DFT results

crystal & space group & method & electronic permittivity & refractive index & birefringence & reflectance below the gap & electronic polarisability [Å³ per formula unit] \\
\hline
Nb2CaO4 & Pbcm & hybrid DFT (HSE06) & 7.71 & 2.78 & 1.182 & 0.221 & 14.5 \\